r2SCAN+rVV10//rev-vdW-DF2 predicts that HI* → H* + I* on F-precovered Ru(0001) (11.8 F/nm²) (cell cross-section 1.02 nm^2) (remark: the same calculation in rev-vdW-DF2 missed its lab check on clean surfaces' barriers; any barrier to entering the layer is left out) has a saddle-point energy with respect to the gaseous reactant of -0.13 eV. RPBE//rev-vdW-DF2 predicts that the reaction Cu(P(CH3)3)(acac)* → Cu(acac)* + P(CH3)3* on Al-terminated θ-CuAl2(001) precovered with 2.7 CH3CH(CH2)CH3 per nm² (1.83 nm² cell, acac: acetylacetonate) (remark: the saddle has no imaginary mode on a rigid slab; the surface itself rearranges; the search may have missed a lower arrangement of the layer; further bonds break past the saddle) has a saddle-point energy with respect to the gaseous reactant of 0.97 eV.